Calculated properties

Within TM, Sc6TeO12 [R-3] (at 12 GPa) is found to have an onset of strong absorption (10 per μm) of 5.034 eV, a reflectance at 589 nm of 14.21 %, a refractive index at 589 nm of 2.210, an extinction coefficient at 589 nm of 0.000, a refractive index at 193 nm of 2.856 and an extinction coefficient at 193 nm of 1.040.

V2Se5 [Pmmn] was studied in optB88-vdW, where its theoretical band gap equals 0.18 eV.